Calculated properties

| Formula | Space group | Functional | Result |
|---|---|---|---|
| CuSe3Br | Pmna | r2SCAN | magnitude of e²qQ/h at the Br site 149 MHz; highest NQR transition frequency for Br 74.7 MHz |
| tetragonal Ag2Cl4CsLi | No. 121 | r²SCAN+rVV10 | magnitude of e²qQ/h at the Li site 0.015 MHz; highest NQR transition frequency for Li 0.007 MHz; V_zz(Ag) 11.8 ×10²¹ V/m²; asymmetry parameter η of the Ag EFG tensor 0.00; V_zz(Cl) 8.80 ×10²¹ V/m²; asymmetry parameter η of the Cl EFG tensor 0.54 |
| tetragonal Ca2In4MgZn3 | No. 115 | r2SCAN | magnitude of e²qQ/h at the Mg site 3.69 MHz; highest NQR transition frequency for Mg 1.11 MHz |
| monoclinic Se4TaZr | No. 10 | r²SCAN+rVV10 | magnitude of e²qQ/h at the Ta site 1119 MHz; highest NQR transition frequency for Ta 237 MHz |
| monoclinic GeIrO5Sr | No. 15 | r2SCAN | magnitude of e²qQ/h at the Ge site 10.5 MHz; highest NQR transition frequency for Ge 1.74 MHz |
| tetragonal BiCa5Ge2 | No. 140 | r2SCAN | magnitude of e²qQ/h at the Bi site 84.9 MHz; highest NQR transition frequency for Bi 14.1 MHz |
| tetragonal CoIn2 | No. 123 | r2SCAN | magnitude of e²qQ/h at the In site 418 MHz; highest NQR transition frequency for In 67.7 MHz |
| trigonal K2O7Sn2Ti2 | No. 164 | r2SCAN | magnitude of e²qQ/h at the Ti site 20.9 MHz; highest NQR transition frequency for Ti 4.49 MHz; V_zz(Sn) -25.9 ×10²¹ V/m²; asymmetry parameter η of the Sn EFG tensor 0.00 |
| Zr2RuAl3 | P63/mmc | r2SCAN | magnitude of e²qQ/h at the Ru site 46.6 MHz; highest NQR transition frequency for Ru 14.0 MHz; V_zz(Al) -1.93 ×10²¹ V/m²; asymmetry parameter η of the Al EFG tensor 0.16; magnitude of e²qQ/h at the Al site 6.83 MHz; highest NQR transition frequency for Al 2.04 MHz |
| orthorhombic B4Mn2Sc | No. 71 | r2SCAN | magnitude of e²qQ/h at the Mn site 27.5 MHz; highest NQR transition frequency for Mn 7.33 MHz |
| triclinic F2Li3MnO8P2V | No. 2 | r²SCAN+U | magnitude of e²qQ/h at the V site 8.23 MHz; highest NQR transition frequency for V 1.57 MHz; V_zz(P) -2.31 ×10²¹ V/m²; asymmetry parameter η of the P EFG tensor 0.67; V_zz(F) 5.99 ×10²¹ V/m²; asymmetry parameter η of the F EFG tensor 0.76 |
| monoclinic C18H30Ni2O24Zn | No. 5 | r²SCAN+U+rVV10 | magnitude of e²qQ/h at the Ni site 8.51 MHz; highest NQR transition frequency for Ni 4.38 MHz |
| rhombohedral Ba2GaPPd6 | No. 166 | r2SCAN | magnitude of e²qQ/h at the Ga site 66.0 MHz; highest NQR transition frequency for Ga 33.0 MHz; V_zz(P) 1.69 ×10²¹ V/m²; asymmetry parameter η of the P EFG tensor 0.00 |
| tetragonal AcInLi2S4 | No. 121 | r2SCAN | magnitude of e²qQ/h at the In site 14.5 MHz; highest NQR transition frequency for In 2.41 MHz; V_zz(Ac) -2.22 ×10²¹ V/m²; asymmetry parameter η of the Ac EFG tensor 0.00; V_zz(S) 7.53 ×10²¹ V/m²; asymmetry parameter η of the S EFG tensor 0.41 |
| tetragonal As2SrZn2 | No. 139 | r2SCAN | magnitude of e²qQ/h at the Zn site 1.18 MHz; highest NQR transition frequency for Zn 0.353 MHz; V_zz(As) 2.13 ×10²¹ V/m²; asymmetry parameter η of the As EFG tensor 0.00; magnitude of e²qQ/h at the As site 16.0 MHz; highest NQR transition frequency for As 7.99 MHz |
| henmilite (Ca2Cu[B(OH)4]2(OH)4) | P-1 | r²SCAN+U | magnitude of e²qQ/h at the Cu site 37.3 MHz; highest NQR transition frequency for Cu 18.7 MHz; V_zz(B) -0.121 ×10²¹ V/m²; asymmetry parameter η of the B EFG tensor 0.91; magnitude of e²qQ/h at the B site 0.119 MHz; highest NQR transition frequency for B 0.067 MHz |